DFT results

1. monoclinic ordered Mg₂Si₀.₂₅Ge₀.₇₅O₄ in Pm: PBE0 (remark: doubtful: it includes the strain energy of another functional's geometry) mixing energy relative to Mg₂SiO₄ and Mg₂GeO₄ in the Pnma structure 2.495 meV atom⁻¹
2. monoclinic ordered Mg₂Si₀.₇₅Ge₀.₂₅O₄ in Pm: PBE0 (remark: doubtful: it includes the strain energy of another functional's geometry) mixing energy relative to Mg₂SiO₄ and Mg₂GeO₄ in the Pnma structure 2.515 meV atom⁻¹